Computed values

La4N2O3 (C2/m) by HSE06 hybrid DFT => mean distance from La to its 3 nearest neighbours 2.390 Å
LaScH2I4 (C2/m) by HSE06+D3 => mean distance from La to its 3 nearest neighbours 2.434 Å, mean distance from Sc to its 3 nearest neighbours 2.195 Å
La$_3$ScN$_2$O$_3$ (Cm) by HSE06 hybrid DFT => mean distance from La to its 3 nearest neighbours 2.391 Å, mean distance from Sc to its 3 nearest neighbours 2.105 Å